Simulation summary

With B3PW91, we obtain for KRuS3 (R-3m) a volume of 23.7 Å³/atom.

With MACE-MPA-0 (machine-learned potential), we obtain for Si3GeC6 (Cm) a volume of 10.1 Å³/atom.